Computed values

compound, space group, functional, VRH shear modulus G [GPa], VRH-averaged elastic modulus E [GPa], single-crystal elastic constant C11 [GPa], single-crystal elastic constant C12 [GPa], single-crystal elastic constant C13 [GPa], single-crystal elastic constant C33 [GPa]
YLuO3, R3c, SevenNet-0+D3(BJ) (machine-learned potential), 63.22, 166.0, 264.6, 138.0, 101.7, 170.6
Rb2NaAs, "P63/mmc, No. 194", MACE-MPA-0 (machine-learned potential), 7.24, 17.95, 28.74, 12.47, 6.94, 10.15